DFT results

hexagonal Rb6AuCuO2 (No. 187) | DFT (PBEsol) | theoretical smallest direct gap 1.057 eV